r²SCAN run on NiZn3 [I4/mmm] finished: bulk modulus = 134 GPa
r²SCAN run on Zr2Ta2C3 [C2/m] finished: Drude plasma frequency calculated with r2SCAN = 4.05 eV, 300 K resistivity of 8-nm-wide square nanowires calculated with the r²SCAN functional = 27.0 uOhm cm, phonon-limited resistivity at 77 K from the Ziman formula (r2SCAN) = 2.02 uOhm cm, τ_Drude (300 K, r2SCAN) = 15.1 fs, phonon-limited (1/ρ)(dρ/dT) at T = 300 K from r2SCAN = 0.448 % per K, ρ_max/ρ_min over crystal directions = 2.23
r2SCAN+rVV10 run on Li2PdGe [F-43m] finished: CIELAB a* − b* = -38
rev-vdW-DF2 run on Ta5S2 [I4/mmm] finished: density ρ = 13.60 g/cm3, E_compound − E_competing phases = 27 meV atom⁻¹, D(EF) = 0.43 per eV per atom
r²SCAN run on AlZr4N3 [P63/mmc] finished: phonon-limited resistivity at 300 K along the most conductive direction (r2SCAN, with any spin-orbit correction) = 57.93 uOhm cm
vdW-DF-cx run on KNaSe [Pnma] finished: calculated band gap Eg = 2.16 eV
HSEsol run on MgAl2SnAs4 [I-42m] finished: calculated band gap Eg = 1.89 eV
r²SCAN run on BaMoTeO5F2 [P21/c] finished: net magnetic moment μ = 0.00 Bohr magnetons per atom